Formula & Space group & System & Functional & Remark & Result \\
\hline
cubic BaF₂ (111) surface & - & 7.2 Å film & DFT (LDA) & - & ionization potential 7.54 eV \\
Sn₂PbSSe₂ & P3m1 & - & MACE-MPA-0 (machine-learned potential) & - & elastic constant C44 28.26 GPa; Poisson's ratio (Hill average) 0.318 \\
FeB-type TiSi & Pnma & (100) surface, 12.9 Å film & PBE+D2 & - & work function 2.93 eV \\
ordered BiSbSe₁.₅Te₁.₅ (010) surface & C2/m & 6.3 Å film & DFT-PBEsol & - & electron affinity 4.66 eV \\
HfGe2 & Cmcm & neutral Ge vacancy (8-fold site), 30-atom cell & DFT-PBEsol & - & density of states within about 0.4 eV of the Fermi level 0.278 states/eV per atom \\
Ga₂Zn₃Ag₃ & Amm2 & Al substituting for Zn (site 1 of 2), 1 in 12 & DFT-PBEsol & - & density of states within about 0.4 eV of the Fermi level 0.256 states/eV per atom \\
TaZrCN (112̄0) surface & R3m & 4.8 Å film & DFT-PBE & - & surface energy 2.90 J/m² \\
NbVC₂ & P6̄ & - & DFT-PBEsol & - & density of states within about 0.4 eV of the Fermi level 0.532 states/eV per atom \\
CoNi4Al5 & Cmmm & - & SCAN & - & net moment 0.09 μB per atom \\
MnNaP (100) surface & P4/nmm & 5.6 Å film & DFT-PBE & - & work function 3.22 eV \\
SnSi₂CGe₂ (112̄0) surface & P3m1 & 3.8 Å film & hybrid DFT (HSE06) & - & ionization potential 5.28 eV \\
ordered Mg₀.₅Zn₀.₅Ge₂O₅ & Amm2 & - & DFT (r2SCAN) & - & volume 10.6 Å³ per atom \\
BiRb₃ & P6₃/mmc & neutral Rb vacancy (11-fold site), 24-atom cell, Rb-rich & DFT-PBE & - & defect formation energy 0.87 eV \\
NiCo₂Ti₃Si₃ & Amm2 & - & SCAN & - & density of states within about 0.4 eV of the Fermi level 0.645 states/eV per atom \\
ordered Sc₀.₆Ga₀.₄N & C2/m & - & DFT-PBEsol & - & static permittivity 81.0 \\
chalcopyrite-type SnZnSb₂ & - & - & DFT-PBE & - & calculated gap between filled and empty levels 0.000 eV \\
NiPtSi₂ (100) surface & Pmn2₁ & 7.0 Å film & DFT-PBEsol & - & work function 4.93 eV \\
PtKS₆I & P312 & - & PET-MAD-S 1.6 (machine-learned potential) & - & volume 28.1 Å³ per atom \\
SiO₂ & - & slab cut parallel to the (001) plane, about 7 Å thick & DFT-PBE & - & lattice constant a 5.092 Å; lattice constant b 5.092 Å; mean distance to the nearest neighbour 1.586 Å; height between the outermost atoms 6.262 Å \\
GaInS3 & R-3 & - & DFT-PBEsol & - & elastic constant C33 133.8 GPa; elastic constant C44 21.60 GPa; highest zone-centre vibration of the computed cell 348.6 cm⁻¹; Poisson's ratio (Hill average) 0.351; longitudinal speed of sound in a polycrystal 5.152 km/s; transverse speed of sound in a polycrystal 2.468 km/s \\
ordered Hf₀.₅Zr₀.₅TiN (100) surface & Cmmm & 10.4 Å film & DFT-PBEsol & - & surface energy 2.24 J/m² \\
CdZnS2 & - & (11-20) film, about 8 Å thick (on the ordered crystal's own axes), with Se for the outermost S & HSE06@PBE & - & calculated band gap 3.13 eV \\
ordered Sn₀.₂₅Ge₀.₇₅ & Cm & neutral Ge vacancy (site 8 of 9), 24-atom cell & DFT (r2SCAN) & - & density of states within about 0.4 eV of the Fermi level 0.230 states/eV per atom \\
CdPdCa₂ & - & slab cut parallel to the (010) plane, about 8 Å thick (on the ordered crystal's own axes), with Sr for the outermost Ca & DFT-PBEsol & - & calculated band gap 0.00 eV \\
Ag₃Cd₂Mg & P3̄m1 & - & PET-MAD-S 1.6 (machine-learned potential) & - & energy of formation -0.12 eV per atom \\
pyrite-type NiS2 & Pa-3 & (110) surface, 7.8 Å film & DFT-PBEsol & - & density of states within about 0.2 eV of the Fermi level 0.689 states/eV per atom \\
WHfO₄ & Cmmm & - & DFT-PBE & - & elastic Debye temperature 413.3 K \\
CsCl-type InRh (110) surface & Pm3̄m & 13.5 Å film & DFT-PBEsol & - & work function 4.74 eV \\
ordered AlP₀.₇₅As₀.₂₅ & R3m & Se substituting for As, 1 in 4 & WC & doubtful: it includes the strain energy of another functional's geometry & substitution energy 0.12 eV \\
A-type Y₂O₃ & - & under +1% of biaxial strain in the (0001) plane & DFT-PBE & - & lattice constant a 3.705 Å; lattice constant c 5.838 Å \\
corundum-type In₂O₃ (0001) surface & R3̄c & 9.7 Å film & DFT-PBEsol & - & mean distance to the nearest neighbour 2.083 Å; distance between the film's outermost nuclei 7.364 Å; shortest distance between two atoms 1.994 Å \\
Ba5Sn3 & Fmmm & As substituting for Sn (8-fold site), 1 in 12 & DFT (r2SCAN) & doubtful: it includes the strain energy of another functional's geometry & substitution energy -0.75 eV \\